DFT results

GaAs (F-43m), periodically ordered alloy containing 1 Mn_Ga per 8 Ga lattice sites, Ga7MnAs8 (F-43m), uncharged cell, pure shear stress on (111) along [11-2], other stresses zero
functional: r²SCAN
distance between the Ga-As neighbours that the load stretches most (at 17.5% shear strain): 2.487 Å
distance between the Ga-As neighbours that the load stretches most (at 21% shear strain): 2.498 Å
distance between the Ga-As neighbours that the load stretches most (at 24.5% shear strain): 2.511 Å
distance between the Ga-As neighbours that the load stretches most (at 28% shear strain): 2.527 Å
distance between the Ga-As neighbours that the load stretches most (at 31.5% shear strain): 2.546 Å
distance between the Ga-As neighbours that the load stretches most (at 33.3% shear strain): 2.562 Å